Simulation summary

BeO (F-43m), (110) surface, 8.1 Å film by r²SCAN → ionisation energy 7.53 eV
orthorhombic BeZn4Se3Te2 (Imm2, No. 44), (100) slab, 6.1 Å film by HSE06 → ionisation energy 5.79 eV
monoclinic ordered PbS0.2Te0.8 (C2/m, No. 12), (110) slab, 8.5 Å film by PBEsol → ionisation energy 4.64 eV
trigonal CaGeSeO6 (P312, No. 149), (11-20) slab, 9.8 Å film by HISS+SOC → ionisation energy 9.10 eV
trigonal TlCdInBr6 (P312, No. 149), (11-20) slab, 3.5 Å film by HISS → ionisation energy 8.08 eV
trigonal TiP2O6F2 (P-3, No. 147), free-standing 2D crystal, 2 layers by vdW-DF3-opt2 → ionisation energy 8.74 eV
orthorhombic WTiO4 (Pmc21, No. 26), (110) slab, 3.6 Å film by LDA → ionisation energy 5.06 eV
rhombohedral Li4SrAs2 (R-3m, No. 166), (11-20) slab, 6.6 Å film by SCAN → ionisation energy 3.97 eV
tetragonal LaZnPO (P4/nmm, No. 129), (101) slab, 7.3 Å film by HSE06 → ionisation energy 3.27 eV
monoclinic InBr3 (indium tribromide) (C2/m, No. 12), free-standing 2D crystal, 3 layers by HSE06+D3 → ionisation energy 8.13 eV
monoclinic Rb2ZrCl4Br2 (C2/m, No. 12), (010) slab, 7.2 Å film by HSEsol → ionisation energy 7.84 eV
tetragonal Sr2Cu2ZnO2S2 (I4/mmm, No. 139), (100) slab, 7.9 Å film by LDA → ionisation energy 4.47 eV
Sr4PbSe5 (I4/m), (100) surface, 9.8 Å film by BEEF-vdW → ionisation energy 4.59 eV
HfSnSSe3, neutral selenium vacancy defect (Vac_{Se}) (site 3 of 3) in a sheet, 24-atom cell by HISS (remark: doubtful) → ionisation energy 6.46 eV
monoclinic Cd2P3I (C2/c, No. 15), (010) slab, 9.3 Å film by r²SCAN → ionisation energy 4.59 eV
LuNbO4 (C2/m), (001) surface, 6.7 Å film by PBEsol → ionisation energy 7.24 eV